DFT results

DD-r2SCANH with spin-orbit coupling run on trigonal LiSrScF6 [P312] finished: calculated band gap = 13.3 eV
DFT-r2SCAN run on monoclinic Cs3Sc2Sb3 [C2/m] finished: calculated band gap = 1.1 eV
r2SCANh run on KMnO2 [P21/m] finished: calculated band gap = 3.4 eV
GW (G₀W₀@HSE06) run on Rb8(O2)Br6 [I4/mmm], start: HSE06 finished: calculated band gap = 4.7 eV
r2SCAN+rVV10 run on tetragonal ScNiBC [P4/nmm] finished: calculated band gap = 0.0 eV
DFT-HSE06 run on hexagonal Ba3MgSb2O9 [P63/mmc] finished: calculated band gap = 4.8 eV
HSE06 with spin-orbit coupling run on tetragonal CuHg2InSe4 [I-42m] finished: calculated band gap = 0.1 eV
DFT-PBE run on orthorhombic divanadium nitride [Pnnm] finished: calculated band gap = 0.0 eV